## CdZn2Se3 (P3m1), at 1.5 GPa
r²SCANh results
V/N: 24.0 Å³ per atom

## GdIr₃Pt₂ (P6/mmm)
HSE06 results
calculated VBM–CBM gap: 0.00 eV

## TaPt₂ (Cmcm)
HSE06 results
electronic DOS in a window of about ±0.4 eV centered on the Fermi energy: 0.277 states/eV per atom

## SrCaCdAsSb (Cmc21), +2% uniaxial strain along [100]
HSE06 results
cell length a: 4.612 Å
b: 17.09 Å
unit cell dimension c: 7.579 Å
ρ_calc: 4.856 g/cm^3
mean nearest-neighbor separation: 2.900 Å
d_min(Sb–first shell): 2.940 Å